Computed values

With B3LYP-D4/C-PCM, we obtain for the transition state in the aqueous cleavage of the Ge-Si bond of Ge(SiH3)2F-SiH3 (a cluster model of SiGe) by HF2⁻ (3 further explicit waters, etchant at 1 mol/L, direct path with no adduct; at this point: Ge-F forms, Si-F forms, Ge-Si breaks and H transfer) a Ge-Si distance (bond to the leaving group) of 3.200 Å, a magnitude of the imaginary frequency of 155 cm-1, a Ge-F distance (forming bond) of 1.903 Å and an angle between the forming bond and the bond to the leaving group of 167 degrees. Calculations on perovskite SrTiO3 with 1 La and 1 Na both substituting for Sr per 4 formula units (lowest arrangement found, stress-free, space group P1, pseudocubic axes a ≤ b ≤ c) with r2SCAN+rVV10 (remark: not checked against measurements; functionals disagree on how polar it is; its symmetry isn't settled; omits the quantum motion that keeps real SrTiO3 non-polar; includes local shifts around the defects) yield a mean polar displacement of Ti along a of 0.033 Å, a mean polar displacement of Ti along b of 0.006 Å and a mean polar displacement of Ti along c of 0.018 Å. Calculations on vacancy-mediated migration of Hf in cubic Ir (iridium) (Fm-3m) (on Ir's site, paired with a vacancy of Ir) with optB86b-vdW on r2SCAN geometries (remark: not checked against measurements) yield a migration barrier (in all three dimensions) of 2.46 eV, a top of the highest hop in which the guest moves (above the lowest guest-vacancy pair) of 1.66 eV and a solute-vacancy binding energy (positive if they attract) of 0.00 eV. With dielectric-dependent range-separated hybrid r2SCAN, we obtain for substitutional Sn at the B site with an adjacent H adatom in a freestanding h-BN monolayer (remark: the conduction band edge is a weakly bound state; such values missed their lab check) a transition level below conduction band (+1/0) of 7.10 eV and a transition level below conduction band (0/-1) of 1.62 eV. Calculations on substitutional As on the O site in beta-gallium oxide (on the O site with 4 Ga neighbours at a mean 2.01 Å, net spin 0 μB at charge +5 and 1 μB at charge +4) with DD-r2SCAN (remark: it has rearranged away from the named sites; the same atoms are lower as another defect; one charge is never the lowest (negative U); an unsure charge correction; the host also self-traps holes; such values missed their lab check) yield an emission width at 0 K (hole capture at charge +4) of 0.58 eV. Calculations on HBr adsorbed on bare Ni(111) (coverage 1.20 per nm², intact) with r2SCAN+rVV10 (remark: at best metastable, as a reacted form is lower in r2SCAN+rVV10) yield a net Bader charge on the adsorbate of 0.06 e, a work function change on adsorption of -0.60 eV and a magnitude of the adsorbate's Hirshfeld spin moment of 0.02 μB. Calculations on a Zn atom (bonded to 4 O; 3.44 Å from the defect) at interstitial H (charge -1; as a hydroxyl; nearest metals Zn at 2.4 Å, Ga at 2.5 Å, Zn at 3.0 Å, In at 3.2 Å and Ga at 3.3 Å) in amorphous InGaZnO_x (In/Ga/Zn molar ratio 4/2/3) with HSE06 on r2SCAN geometries (remark: such values missed their lab check; a learned potential made the glass; it may ionize in a larger cell; metals trap two of the electrons, and in HSE06 such forms are almost never as stable as charge +1; includes a lasting rearrangement of the glass) yield a quadrupole coupling C_Q of ⁶⁷Zn of 27.5 MHz. With r2SCAN+rVV10, we obtain for the band of the rock of CH3 bonded to N (the 2nd highest in wavenumber of 4 such; one mode per cell) at the reacting site after the step N-H* + SiMe2(NMe2)2 → N-SiMe2(NMe2)* + HNMe2 on β-Si3N4(0001) functionalized with NH2 at 6.0/nm² and NH at 6.0/nm² (1.5 nm² cell) (remark: such values missed their lab check in r2SCAN+rVV10; the product may have lower forms) a harmonic wavenumber of 1165 cm-1 and a harmonic wavenumber with D in place of H of 932 cm-1.